DFT results

Compound	Space group	Theory	Result
Ag2(NO3)Br	Pnma	DFT-r2SCAN	mh* along b 1.6 mₑ; hole eff. mass (a direction) 4.7 mₑ; c-axis hole effective mass 7.2 mₑ
SrPuP2O8	#12	DFT-r2SCAN	mh* along b 8.8 mₑ; effective hole mass mh along the reciprocal axis a* 9.3 mₑ; c-axis hole effective mass 46 mₑ
HfInF5	#14	DFT-r2SCAN	mh* along b 2.8 mₑ; effective mass of holes at 4° to the c-axis 3.8 mₑ; hole effective mass at 4° from the normal to the bc plane 24 mₑ
RuSeS	#43	DFT-r2SCAN	hole eff. mass (a direction) 0.60 mₑ; mh* along b 1.5 mₑ; c-axis hole effective mass 1.8 mₑ
NiK2Cl3F	#71	r²SCAN+U	mh* along b 1.4 mₑ; c-axis hole effective mass 2.2 mₑ; hole eff. mass (a direction) 11 mₑ
VSnCsBr6	#149	r²SCAN+U+rVV10	m* of holes parallel to the (001) plane 7.3 mₑ
BaMn2Se3	Cmcm	r²SCAN+rVV10	c-axis hole effective mass 0.32 mₑ; hole eff. mass (a direction) 9.1 mₑ
SnAgLaTe3	#63	r²SCAN+rVV10	hole eff. mass (a direction) 0.24 mₑ; mh* along b 0.60 mₑ; c-axis hole effective mass 1.4 mₑ
Be4LiP3	#166	DFT-r2SCAN	m* of holes parallel to the (001) plane 0.49 mₑ; c-axis hole effective mass 1.9 mₑ
BaAlBO4	Cm	DFT-r2SCAN	mh* along b 1.1 mₑ; hole eff. mass (13° from a) 2.0 mₑ; mh* (13° from c*) 13 mₑ
Zr2ThF12	#12	DFT-r2SCAN	mh* (13° from c*) 7.5 mₑ; hole eff. mass (13° from a) 48 mₑ
FeSeO3F	#14	r²SCAN+U	hole eff. mass (23° from a) 8.6 mₑ; mh* (23° from c*) 12 mₑ; mh* along b 14 mₑ